First-principles data

Task: estimate the r2SCAN result for LaAu2ZnGa2 (space group P-3m1).
Answer: Fermi-level DOS including spin-orbit effects 0.44 per eV per atom

Q: What does r2SCAN give for Ta4GeP (space group P4/mcc)?
A: The Fermi-level DOS including spin-orbit effects is 0.60 per eV per atom.

Q: What does r2SCAN+rVV10 give for Y8Pt3PTe4 (space group R-3m)?
A: The Fermi-level DOS including spin-orbit effects is 0.59 per eV per atom.

Task: estimate the r2SCAN result for HfMoCr (space group Imma).
Answer: Fermi-level DOS including spin-orbit effects 0.56 per eV per atom

Task: estimate the r2SCAN result for TaMnRu2 (space group P4/mmm).
Answer: Fermi-level DOS including spin-orbit effects 0.40 per eV per atom and binding energy per atom relative to free atoms (SOC included) 6.14 eV per atom

Task: estimate the r2SCAN result for Pt2InGe (space group Pbcm).
Answer: Fermi-level DOS including spin-orbit effects 0.35 per eV per atom

Task: estimate the r2SCAN result for LaPt3Si2 (space group C2/m).
Answer: Fermi-level DOS including spin-orbit effects 0.44 per eV per atom and binding energy per atom relative to free atoms (SOC included) 5.78 eV per atom

Task: estimate the r2SCAN result for Hf3Zr3GaBi2 (space group P-62m).
Answer: Fermi-level DOS including spin-orbit effects 0.32 per eV per atom

Q: What does r2SCAN give for La2Pt15Ag2 (space group R-3m)?
A: The Fermi-level DOS including spin-orbit effects is 0.68 per eV per atom.

Task: estimate the r2SCAN result for Sc2HfIr9 (space group P4/mmm).
Answer: Fermi-level DOS including spin-orbit effects 1.04 per eV per atom and binding energy per atom relative to free atoms (SOC included) 6.67 eV per atom

Q: What does r2SCAN give for La2Au4InGe3 (space group P-4m2)?
A: The Fermi-level DOS including spin-orbit effects is 0.37 per eV per atom.

Task: estimate the r2SCAN result for Sr2Ca2Pt3 (space group R-3m).
Answer: Fermi-level DOS including spin-orbit effects 0.26 per eV per atom

Task: estimate the r2SCAN result for Nb6RuPt (space group Pm-3).
Answer: Fermi-level DOS including spin-orbit effects 0.58 per eV per atom and binding energy per atom relative to free atoms (SOC included) 6.54 eV per atom

Task: estimate the r2SCAN result for La8CoAu2 (space group C2/m).
Answer: Fermi-level DOS including spin-orbit effects 0.98 per eV per atom

Q: What does r2SCAN give for CrMnSb2 (space group P-3m1)?
A: The Fermi-level DOS including spin-orbit effects is 0.36 per eV per atom.

Task: estimate the r2SCAN result for HfTiSbAs (space group P-6m2).
Answer: Fermi-level DOS including spin-orbit effects 0.33 per eV per atom